Computed values

Calculations on SrLiSb (space group P6$_{3}$/mmc, no. 194) with optPBE-vdW yield a hole effective mass (harmonic mean over directions) of 0.207 m_e, a shear modulus (VRH average) of 27.91 GPa, a VRH Young's modulus of 65.72 GPa, a C$_{11}$ of 80.15 GPa and a C$_{12}$ of 14.40 GPa. Calculations on phenacite-type Ge$_{3}$N$_{4}$ (+3.6% [1$\bar{1}$00]/[11$\bar{2}$0] shear strain) with DFT-HSE06 (remark: doubtful: two programs disagree under PBEsol) yield a hole effective mass (harmonic mean over directions) of 7.653 m_e. With DFT (LDA), we obtain for rhombohedral Bi2Te3 (space group R-3m) (+2.4% uniaxial strain along [0001], other dimensions held) (remark: doubtful: the gap is so narrow that the bands may be inverted) a hole effective mass (harmonic mean over directions) of 0.072 m_e. In experiments on unstrained Bi2Te3 (R-3m), the hole mass is 0.21 m_e (300 K). With LMBJ, we obtain for CsNaI$_{2}$O$_{6}$ (space group Pm, no. 6) a hole effective mass (harmonic mean over directions) of 1.136 m_e. With DFT-PBEsol, we obtain for MnSnCl$_{6}$ (space group P312, no. 149) (remark: not the ground state; doubtful) a hole effective mass (harmonic mean over directions) of 0.945 m_e. Calculations on CH$_{4}$N$_{2}$S (space group P2$_{1}$2$_{1}$2, no. 18) with rVV10 (remark: doubtful) yield a hole effective mass (harmonic mean over directions) of 1.790 m_e. With vdW-DF2, we obtain for Hf$_{2}$SnGeO$_{8}$ (space group I$\bar{4}$m2, no. 119) (remark: doubtful) a hole effective mass (harmonic mean over directions) of 1.629 m_e. With rev-vdW-DF2, we obtain for Ga$_{2}$ScB$_{3}$N$_{6}$ (space group P$\bar{6}$2m, no. 189) (remark: doubtful: it relaxed to a cell whose proportions differ from the given one's by over 8%) a hole effective mass (harmonic mean over directions) of 1.063 m_e. With r²SCAN+rVV10, we obtain for C$_{2}$H$_{7}$N$_{3}$O$_{2}$ (space group P$\bar{1}$, no. 2) (remark: doubtful) a hole effective mass (harmonic mean over directions) of 3.416 m_e. With rev-vdW-DF2, we obtain for C10H8Br2F2N2Pd (space group P-1) (at 0.5 GPa) (remark: doubtful) a hole effective mass (harmonic mean over directions) of 2.882 m_e. With LMBJ, we obtain for perovskite KTaO$_{3}$ (-2% (110) biaxial strain) (remark: doubtful) a hole effective mass (harmonic mean over directions) of 1.786 m_e. Calculations on Cd$_{2}$As$_{2}$O$_{7}$ (space group P$\bar{1}$, no. 2) (in the Mg$_{2}$As$_{2}$O$_{7}$ lattice) with DFT (LDA) yield a hole effective mass (harmonic mean over directions) of 2.076 m_e.